{"formula": "Cu3N", "sg": "Pm-3m", "case": "+2.4% biaxial strain in the (110) plane", "xc": "MS2", "strain energy [meV atom⁻¹]": 7.653, "mean in-plane normal stress in the tension-positive convention [GPa]": 3.728}
{"formula": "barium indium rhodium oxide (Ba2InRh3O8)", "sg": "R3m", "xc": "HSE06", "density [g cm⁻³]": 6.535, "mean distance to the closest neighbouring atom [Å]": 2.125, "unit-cell parameter a [Å]": 6.312, "cell parameter along the c axis [Å]": 18.25, "average distance between Ba and its 4 nearest neighbours [Å]": 2.583}
{"formula": "Ca3NF3", "sg": "P21/m", "xc": "PBEsol", "E_form [eV/atom]": -2.9}
{"formula": "CaCdAg4 intermetallic", "sg": "F-43m", "xc": "MACE-MPA-0 (machine-learned potential)", "remark": "without LO-TO splitting", "highest Γ-point phonon frequency [1/cm]": 197}